Computed values

Crystal & Space group & Case & Functional & Remark & ²³Na quadrupolar coupling constant C_Q [MHz] & N↑ − N↓ in the atom's Voronoi cell [electrons] \\
\hline
low quartz (SiO2) & - & S_O-Na_i complex, charge 0, spin 1/2, about C1 symmetry, nucleus: Na with 5 O at 2.17 to 2.59 Å and 1 S at 2.69 Å, part of the defect, 2.85 Å from the atom with the most spin & r²SCAN on HSE06 geometries & - & -4.97 & 0.002 \\
MgO & Fm-3m & N on O's site next to Na on Mg's site, charge +1, spin 1/2, about Cs symmetry, nucleus: Na with 5 O at 2.20 to 2.23 Å and 1 N at 2.70 Å, part of the defect, 2.7 Å from the atom with the most spin & r²SCAN on HSE06 geometries & this charge is never the stable one & 5.58 & -0.001 \\